Compound  Symmetry  System  Theory  Remark  Result
amorphous HfO₂ surface with F at an areal density of 6.7 atoms/nm²  -  surface O atom (bonded to 3 Hf, and to Ti of the adsorbate; 3.2 Å below the adsorbate-free surface's top heavy atom) beside intact adsorbed TiCl4, coverage 0.84 per nm²  r²SCAN+rVV10  one small patch, and a learned potential made the glass; the surface is metastable, as it has a lower form; a bond of the surface opens  shortest O–Hf bond length 2.22 Å; maximum O–Hf bond length 2.45 Å; length of the O-Ti bond to the adsorbed species 2.05 Å
zinc-blende GaSb  F-43m  Ga on Sb's site, in its lowest form at each charge  HSEsol  not checked against measurements  triply degenerate eigenvalue of the elastic dipole tensor (q = -2, E_F = E_v, > 0 for dilatation of the crystal) -2.9 eV
Bi monomer on W(100)  -  -  transition-state theory on PBEsol with r²SCAN+rVV10's prefactor  the same calculation in r2SCAN+rVV10 missed its lab check on barriers  adatom hop rate per path along the easy diffusion direction at 25 °C 0.00015 s⁻¹; adatom hop rate per path along the easy diffusion direction at 100 °C 0.28 s⁻¹; adatom hop rate per path along the easy diffusion direction at 250 °C 1400 s⁻¹; adatom hop rate per path along the easy diffusion direction at 400 °C 170000 s⁻¹
gas-phase ion-pair formation e⁻ + RhCp(N2) → RhCp⁻ + N2⁺ + e⁻  -  -  CCSD(T)//ωB97X-D3(BJ)  not checked against measurements; some of this molecule's thresholds have a large triples correction; a ground state's spin is unsure  0 K thermochemical threshold energy 15.64 eV
amorphous HfO2 on monolayer MoS2  -  O atom (bonded to 1 O at 1.46 Å and 3 Hf at 2.09 to 2.29 Å; 1.5 Å from the defect's centre; 2.4 Å into the amorphous HfO2 from the interface) at an O dangling bond (backed by three Hf) (charge +1; 1.5 Å into the amorphous HfO2 from the interface) in a stack  PBEsol ΔSCF on HSE06+D3(BJ) geometries  atoms' shifts narrowly missed their lab check; one small model of the interface; the defect has rebonded away from its first site  XPS binding-energy shift of O 1s from the same atom's defect-free value 3.07 eV; initial-state part of the defect-induced O 1s BE shift (same atom, with vs. without the defect) 3.22 eV; screening part of the defect-induced O 1s core-level shift (same atom, with vs. without the defect) -0.15 eV
the reactant complex of the gas-phase ligand exchange NiH(tmeda)Cl + AlH3 → NiH2(tmeda) + AlH2Cl  -  triplet; tmeda: tetramethylethylenediamine  r²SCAN-D4//ωB97X-D3(BJ)  not checked against measurements; a ground state's spin is unsure  H(298 K) − ΣH(free reactants, 298 K) -166.5 kJ/mol
the aqueous cleavage of the Si-N bond of SiH3-NHSiH3 (a cluster model of hydrogen-rich nitride or polysilazane) by F⁻  -  3 further explicit waters, etchant at 1 mol/L, associative path  PBE0-D3(BJ)/SMD//B3LYP-D4  this method missed its lab check; the change with temperature is unreliable; rough, as its top isn't a saddle; ωB97M-V's Si-N barriers are far below those from measured etch rates  log10 k (Eyring, per bond, k in s⁻¹, 80 °C, 1 M etchant) -0.5
MoF₅–F bond-breaking step MoF₆* → MoF₅* + F* on Si-terminated t-MoSi₂(112) with 6.5 CH₃ nm⁻² preadsorbed  -  1.24 nm² cell  rev-vdW-DF2  the layer has a lower arrangement that the search missed; the saddle has no imaginary mode on a rigid slab; the surface itself rearranges; the layer rearranges into a higher form than its reference, and a lower one may exist; may include a further rebuilding of the surface; the saddle is mainly another motion than the bond's breaking  r(Mo···F) of the scissile bond in the transition structure 3.20 Å; total net Bader charge of the adsorbed species in the TS geometry -1.73 e; ΔZPE‡ (forward) 0.00 eV
Ga migration along the hcp Ru (10-12)[1-210] symmetric tilt GB  -  -  RPBE  the same calculation in r2SCAN missed its lab check  diffusion barrier of the Ga_RuV_Ru pair along [1-210] 2.05 eV; diffusion barrier of the Ga_RuV_Ru pair along [10-1-1] 2.43 eV; migration energy of the Ga interstitial or interstitialcy along [1-210] 0.71 eV
alpha-Al₂O₃  -  C–Mg complex (C_{Al}–Mg_{Al}), in its lowest form at each charge  DD-r²SCAN  the supercell may bias an open shell's anisotropy; not checked against measurements  lowest principal elastic dipole moment at charge -1 and E_F = E_v (positive sign: defect expands the lattice) 2.9 eV; middle eigenvalue of the elastic dipole tensor, charge state -1, E_F at the valence band maximum (positive for lattice expansion) 5.6 eV; largest principal elastic dipole component, q = -1, Fermi level referenced to and set at the VBM (positive sign for lattice dilation) 9.6 eV
C dangling bond (backed by three Si) with added H near the interface of nitrided SiO2 on 4H-SiC(11-20)  -  0.8 Å into the 4H-SiC from interface 1  HISS  one site in one model; a lower structure may be missing; the same calculation in HSE06 missed its lab check  H binding energy at fixed charge state q = 0 (free-atom reference, positive = bound) 4.51 eV; binding energy relative to an isolated H atom (positive if bound) with the Fermi level at the 4H-SiC valence band maximum 4.51 eV; energy gain on capture of a neutral H atom from vacuum (Fermi level at the centre of the 4H-SiC gap, positive if exothermic) 4.51 eV; energy cost of removing the bound H as a free atom with E_F at the conduction band edge of 4H-SiC 2.89 eV
cluster of 2 tantalum atoms on a silanized, (101)-oriented α-cristobalite SiO₂ substrate with 2.4 trimethylsilyloxy and 2.4 OH groups per square nanometre  -  unreacted with the surface  HSE06+D3(BJ)//r²SCAN+rVV10  the same calculation in r2SCAN+rVV10 missed its lab check; may include a change of the surface itself; an atom lies within the surface; rests on an intact structure that is metastable against reacting with the surface; the flat form isn't level  energy of the heaped or upright form relative to the flat-lying form 0.77 eV
Re monomer on Ir(100)  -  -  RPBE  the same calculation in r2SCAN+rVV10 missed its lab check on barriers  adatom migration barrier for hopping in the most favorable direction 1.491 eV; barrier for replacement of a surface-layer atom by the adatom (exchange process) 0.656 eV
bare TiN(100) surface  -  one impact of a neutral 5 eV F atom, incident along the normal, on a line that passes 1.08 Å from N at the top and 1.12 Å from Ti 0.2 Å below the top, slab at 0 K, depths below the host's highest atom, negative above it  r²SCAN molecular dynamics  one trajectory, not a mean  depth of the projectile at t = 1 fs -2.71 Å; depth of the projectile at t = 7.9 fs -2.08 Å; depth of the projectile at t = 14.7 fs -1.45 Å; depth of the projectile at t = 23.2 fs -0.88 Å; depth of the projectile at t = 26.2 fs -0.85 Å; depth of the projectile at t = 39 fs -1.15 Å
nitrided GeO2 on Ge(001)  -  added F atom (bonded to 1 Ge at 1.75 Å; 0.3 Å into the Ge from the interface) at a Ge dangling bond (backed by three Ge) with added F (charge 0; 0.7 Å into the Ge from the interface) in a stack  DFT-HSE06  one small model of the interface  ground-state IAO charge of F -0.52 e
Cl diffusion along the Rh(111)/O-terminated α-quartz SiO₂(0001) coincidence interface  -  matched at 13:4 surface cells, rotated by 13.9°, SiO2 strained by -1.5% and -1.5%  RPBE  the same calculation in r2SCAN missed its lab check; an idealized interface; may depend on the cell's width  relative energy of the substitutional Cl–vacancy pair on Rh sites, referenced to the most stable Cl state there 0.00 eV
amorphous In-Ga-Zn oxide (In:Ga:Zn = 3:1:1)  -  O atom (neighbours Zn at 1.99 Å (which has 4 O), In at 2.15 Å (5 O), In at 2.15 Å (5 O), In at 2.17 Å (6 O); 2.56 Å from the defect) at an O vacancy (charge 0; the missing O was bonded to 4 In; nearest metals In at 1.8 Å, In at 2.1 Å, In at 2.4 Å, In at 2.6 Å and In at 3.8 Å), 1 eV broadening, energy scale calibrated to ZnO's measured peak  r²SCAN with a full core hole  not checked against measurements; a learned potential made the glass  cross section at the 1st of 4 maxima in the O K-edge NEXAFS spectrum 0.66 Mb; O K-edge XAS intensity at the top of peak 2 of 4 (as a cross section) 0.67 Mb; photoabsorption cross-section σ at the 3rd of 4 O K-edge peaks 1.01 Mb; peak absorption cross section σ_peak at the oxygen K edge (4th peak out of 4) 0.32 Mb
interstitial O near the SiO₂/Si₀.₅Ge₀.₅(001) interface, with Si₀.₅Ge₀.₅ strained to match Si  -  7.0 Å into the Si0.5Ge0.5 from interface 2, bonded to 2 Si at charge 0  DFT-HSE06  one site in one model  total spin magnetic moment (q = 0) 0.00 μB; d(O–Si), shortest bond of the O atom, q = 0 1.616 Å; q_IAO(O), charge state 0 -0.91 e
gaseous W(CO)(NH3)  -  name: ammine(carbonyl)tungsten  binary-encounter-Bethe (BEB) theory on G0W0 levels//ωB97X-D3(BJ)  not checked against measurements  maximum total electron ionization cross section σ_max 15.5 Å²; peak position of the electron-impact ionization cross section 60 eV
Ru2Al3  I4/mmm  S migration by the interstitial mechanism  RPBE on rescaled r²SCAN geometries  not checked against measurements  E_m (3D diffusion, without ZPE) 2.78 eV; energy barrier to diffusion in 3D with zero-point vibrational energy from r2SCAN 2.76 eV
HfCpCl3 adsorbed on Hf/N-terminated HfN(100)  -  -  optB88-vdW//rev-vdW-DF2  the same calculation in rev-vdW-DF2 missed its lab check  energy of adsorption (negative = exothermic) -3.67 eV; formation energy taking Hf(s), CH₄(g), HCl(g) and H₂(g) as the reference states -3.50 eV
polar orthorhombic ZrO₂ (space group 29) with cation-site In at 6.25% and compensating O vacancies on 1.56% of the O sublattice  -  clamped to the polar phase's (111) plane at 0% biaxial strain, in its own lowest orientation, one quasi-random Zr30In2O63 cell  r²SCAN+rVV10  -  mean q_B(In) 2.00 e; mean q_B(Zr) 2.69 e; mean q_B(O) -1.34 e
Cd-site-doped CdTe (F-43m) with 9.0×10²⁰ Li atoms per cm³ (6.25% of that sublattice)  -  periodic array of neutral dopants, at the undoped r2SCAN+rVV10 lattice, site symmetry -43m  DFT-r2SCAN  not checked against measurements  average first-shell distance around lithium 2.734 Å; Li off-center displacement 0.00 Å; average bond length of the replaced host atom before doping 2.822 Å
cassiterite (SnO₂)  -  O vacancy, net spin 0 μB at charge +2 and 1 μB at charge +1  DFT-r2SCAN  from an extrapolated curve; such values missed their lab check  E_rel (q = +1, from the q = +2 geometry) 0.68 eV; electron–phonon coupling strength (Huang–Rhys factor) in charge state +1, from the geometry of charge state +2 23